Simulation summary

| formula | case | functional | remark | BE(W 4f7/2) relative to the Fermi edge with single-line experimental calibration [eV] | XPS chemical shift of W 4f7/2 from the substrate component [eV] |
|---|---|---|---|---|---|
| bare W(110) | surface W atom (bonded to 10 W, and to 2 C of the adsorbate; 0.2 Å above the adsorbate-free surface's top heavy atom) beside intact adsorbed HfCp(NMe2)3, coverage 0.88 per nm² | RPBE ΔSCF on r2SCAN+rVV10 geometries | its lab check passed, but had no case like this; partly dissociated, with a bond stretched by over 18% | 31.50 | 0.11 |